## non-crystalline InGaZnO4, Zn atom (bonded to 4 O; 3.52 Å from the defect) at an O vacancy holding one H (charge -1; as H on metal; the missing O was bonded to 3 In and 1 Zn; nearest metals Zn at 1.7 Å, In at 2.0 Å, In at 2.3 Å, In at 2.3 Å and Zn at 3.0 Å)
HSE06 on r2SCAN geometries results
remark: such values missed their lab check; a learned potential made the glass; it may ionize in a larger cell; metals trap two of the electrons, and in HSE06 such forms are almost never as stable as charge +1
⁶⁷Zn NMR quadrupolar coupling parameter C_Q: 48.4 MHz